Calculated properties

formula	symmetry	functional	formation enthalpy [eV/atom]
hexagonal Al4Nb5	P63/mcm	r2SCAN	-0.32
hexagonal InRhLa	P-62m	r2SCAN	-0.81
tetragonal Sr2CuO5C	I-42m	r2SCAN+U	-2.28
Nb4Ru5Ir	P-1	r2SCAN	-0.30
rhombohedral Ru2Cr2N	R-3m	r2SCAN	-0.17
triclinic Na5H7Se4O18	P-1	r2SCAN	-1.20
triclinic K2Pu3O14Te2	P-1	r2SCAN+U	-2.24
Ta3RuRh2	Imma	r2SCAN	-0.43
tetragonal Ga2ZnMn3	P4/mmm	r2SCAN	-0.18
Y7Sc	Fm-3m	r2SCAN	0.08
orthorhombic Au2CuSc	Pmmn	r2SCAN	-0.56
monoclinic ZnPd4Mn	C2/m	r2SCAN	-0.44
BiCuGe2O6	C2/c	r2SCAN	-1.42
Y3Cu2Zn	P-3m1	r2SCAN	-0.27
monoclinic CsFeBP2O9H	P21/c	r2SCAN+U	-2.34
orthorhombic IrLa5Si2	Pnma	r2SCAN	-0.74